{"formula": "cubic AlP (110) with a hexagonal NbN (10-10) overlayer", "xc": "r2SCAN+rVV10", "shortest interatomic distance across the interface [Å]": 1.79, "interface dipole [eV]": 1.13}